La$_{7}$YNb$_{24}$O$_{72}$ (#8) by r2SCAN => magnetization M 0.00 μB/atom
CaAg$_{16}$Cd$_{7}$Si$_{8}$S$_{32}$ (100) surface (#8) by r2SCAN => surface energy σ 0.23 J m⁻²
Ca$_{11}$Bi$_{10}$ (#139) by r²SCAN+rVV10 => crystal elongation from the Wulff construction 1, flatness of the minimum-surface-energy crystal shape 1.053, Wulff area fraction of the main facet family 26 %, average surface energy γ$_{avg}$ of the Wulff particle 0.68 J m⁻², 5 nm particle formation energy -0.815 eV/atom, sphericity Ψ of the equilibrium particle shape 0.97
Ba$_{8}$Ca$_{7}$La$_{8}$Bi$_{8}$SnO$_{48}$ (#12) by r²SCANh => volume 15.3 Å³ per atom
Na$_{2}$SbBr$_{5}$ (#5) by r²SCAN+rVV10 => density ρ 3.79 g/cm^3, ΔE vs. competing phases 50 meV per atom, cohesive energy 2.73 eV/atom
Ba$_{5}$In$_{2}$Bi$_{6}$ (#55) by r²SCAN+rVV10 => K$_{0}$ 30 GPa
CePt$_{2}$In$_{6}$Pb (#139) by r²SCAN+rVV10 => K$_{0}$ 83 GPa
LiSrP (P63/mmc), (10-10) surface by r²SCAN+rVV10 => surface energy σ 0.81 J m⁻²
Mg$_{4}$HgS$_{5}$ (#160) by G₀W₀@r²SCAN => calculated E$_{g}$ (G0W0) 2.73 eV
PbTi$_{2}$O$_{5}$ (#59) by r2SCAN => separation between the STH level and the top of the valence band 1.37 eV, self-trapping energy E$_{ST}$ of a hole 0.49 eV
TaRu$_{5}$ (0001) surface (#189) by r2SCAN => surface energy σ 2.51 J m⁻²
BaTa$_{6}$O$_{16}$ (#38) by DD-RSH-CAM with spin-orbit coupling => calculated DD-RSH-CAM direct–fundamental gap difference E$_{g}$,dir − E$_{g}$ 0.71 eV